First-principles data

Task: estimate the ωB97M-V/SMD//B3LYP-D4 with no outer waters result for aqueous [WO2(C6H4NO2)(OH)(H2O)] (distorted octahedral, singlet, ligand bound by 1 carboxyl O and 1 ring N; ligand, in any protonation state: picolinate).
Answer: W–O(carboxyl) Wiberg bond index 0.51, WBI(W–N_ring) 0.29, smallest W–O(oxo) WBI 1.64, WBI_max(W=O) 1.71, tungsten–hydroxo Wiberg bond order (WBO) 0.83 and WBI(W–OH₂) 0.20